an In dangling bond (backed by two As and one O) with added OH near the interface of Al2O3 on In-terminated InAs(001) (0.5 Å into the InAs from interface 2, the lower cation-terminated (001) face of InAs against Al2O3) was studied in r²SCAN (remark: one site in one model; the passivant also bonds to other atoms; this method missed its lab check), where its O–H interatomic distance, q = 0 equals 0.990 angstrom, its harmonic O-H stretch wavenumber, charge state 0 equals 3228 1/cm, its O-H stretching-mode wavenumber including anharmonicity, charge state 0 equals 2879 1/cm, its harmonic O–²H stretching frequency, charge state 0 equals 2350 1/cm and its O-D local vibrational mode (LVM) frequency with anharmonic correction, charge state 0 equals 2169 1/cm. Within r²SCAN, V_O–H complex near the a-SiO2/a-InGaZnO4 interface (0.1 Å into the amorphous SiO2 from interface 2) (remark: one site in one model; the passivant doesn't stay bonded at the defect; its depth differs with its charge; this method missed its lab check) is found to have an O–H interatomic distance, q = +3 of 0.982 angstrom, a harmonic O-H stretch wavenumber, charge state +3 of 3405 1/cm, an O-H stretching-mode wavenumber including anharmonicity, charge state +3 of 3125 1/cm, a harmonic O–²H stretching frequency, charge state +3 of 2479 1/cm and an O-D local vibrational mode (LVM) frequency with anharmonic correction, charge state +3 of 2332 1/cm. Within r²SCAN, H interstitial in amorphous In-Ga-Mg-O (In:Ga:Mg = 1:1:1) (charge 0, as a hydroxyl whose O is bonded to In at 2.13 Å, Mg at 2.16 Å, Mg at 2.34 Å, Mg at 2.39 Å, with the next O 2.37 Å from H) (remark: a learned potential made the glass) is found to have an O-H bond length of 0.971 angstrom and a net Bader charge of H of 0.57 e. Within r²SCAN, an O vacancy with added H near the interface of amorphous ZrO2 on amorphous SiO2 (1.2 Å into the amorphous ZrO2 from interface 1) (remark: one site in one model; the passivant doesn't stay bonded at the defect; its depth differs with its charge; this method missed its lab check) is found to have an O–H interatomic distance, q = +3 of 0.987 angstrom, a harmonic O-H stretch wavenumber, charge state +3 of 3280 1/cm, an O-H stretching-mode wavenumber including anharmonicity, charge state +3 of 2952 1/cm, a harmonic O–²H stretching frequency, charge state +3 of 2388 1/cm and an O-D local vibrational mode (LVM) frequency with anharmonic correction, charge state +3 of 2217 1/cm. an O vacancy with added H and F near the interface of orthorhombic Hf0.5Zr0.5O2(100) on amorphous SiO2 (0.7 Å into the orthorhombic Hf0.5Zr0.5O2 from interface 1) was studied in r²SCAN (remark: one site in one model; this method missed its lab check), where its O–H interatomic distance, q = +2 equals 0.970 angstrom, its harmonic O-H stretch wavenumber, charge state +2 equals 3696 1/cm, its O-H stretching-mode wavenumber including anharmonicity, charge state +2 equals 3521 1/cm, its harmonic O–²H stretching frequency, charge state +2 equals 2691 1/cm and its O-D local vibrational mode (LVM) frequency with anharmonic correction, charge state +2 equals 2597 1/cm. the oxygen dangling bond (two hafnium neighbors) with added hydrogen close to the interface of amorphous HfO2 on single-layer MoS2 (1.2 Å into the amorphous HfO2 from interface 1) was studied in r²SCAN+rVV10 (remark: one site in one model; this method missed its lab check), where its O–H interatomic distance, q = 0 equals 0.965 angstrom, its harmonic O-H stretch wavenumber, charge state 0 equals 3750 1/cm, its O-H stretching-mode wavenumber including anharmonicity, charge state 0 equals 3571 1/cm, its harmonic O–²H stretching frequency, charge state 0 equals 2730 1/cm and its O-D local vibrational mode (LVM) frequency with anharmonic correction, charge state 0 equals 2634 1/cm.